Computed values

formula, method, remark, energy penalty for substitutional occupancy by Al relative to its most stable state there [eV], ΔE(Al_Rh–V_Rh) vs. the lowest-energy Al configuration there [eV]
intergranular aluminum diffusion along the Σ3(111)[1-10] symmetrical tilt boundary in fcc rhodium, RPBE, the same calculation in r2SCAN missed its lab check, 0.00, 1.44